First-principles data

rubidium zinc antimonide (RbZnSb) [P-6m2]; r²SCAN; V/N 33.8 Å3/atom
Ca6S5Se [C2/m], under 2 GPa pressure; GGA-PBEsol; V/N 22.1 Å3/atom
LiZrSe2 [P-3m1]; GGA-PBEsol; V/N 19.4 Å3/atom
Nb-Mo-W compound NbMo2W [Ama2]; vdW-DF3-opt2; V/N 16.4 Å3/atom
hafnium platinum germanide (HfPtGe2) [P4/nmm]; PET-OMat-S (machine-learned potential); V/N 17.4 Å3/atom
Rh3Al [P4/mbm]; SevenNet-l3i5 (machine-learned potential); V/N 14.1 Å3/atom
O6PbRuTe [P312], biaxial ε∥ = -1%, (0001) plane; GGA-PBEsol; V/N 14.0 Å3/atom
zirconium indium nitride (Zr2InN) [R-3m]; r2SCAN+rVV10; V/N 17.3 Å3/atom